Computed values

When BaNbP2O8 [P-3m1] is calculated with DFT (LDA) (remark: doubtful: a missing or small moment may come from starting with too little spin, or none), the average DOS within approximately ±0.4 eV of the Fermi level is 0.365 states/eV per atom.

We ran PBEsol+D3 on MgAu4As2 [P42/mnm] (on the lattice of MgAu4P2) and found that its average DOS within approximately ±0.4 eV of the Fermi level is 0.194 states/eV per atom.

We ran PBEsol+SOC on TaIr3 [Pmmn] and found that its average DOS within approximately ±0.4 eV of the Fermi level is 0.614 states/eV per atom.

When Mo3VS8 [P63/mmc] is calculated with r2SCAN+SOC, the average DOS within approximately ±0.4 eV of the Fermi level is 0.324 states/eV per atom.

We ran TASK on TaPt4SSe9 [P3m1] and found that its average DOS within approximately ±0.4 eV of the Fermi level is 0.167 states/eV per atom.

When Zr2FeAl3 [R-3m] (UUDD spin arrangement) is calculated with DFT (LDA), the average DOS within approximately ±0.4 eV of the Fermi level is 1.008 states/eV per atom and the largest local magnetic moment (spin contribution) is 0.956 μB.

When La4Pd3Rh [P-1] is calculated with WC, the average DOS within approximately ±0.4 eV of the Fermi level is 0.717 states/eV per atom.

When TiSn2Te6 [R-3] (R-3 order with 33% unlike pairs) is calculated with rev-vdW-DF2, the average DOS within approximately ±0.4 eV of the Fermi level is 0.591 states/eV per atom and the E − E(R-3 order, 67% unlike pairs) is 1.321 meV/atom.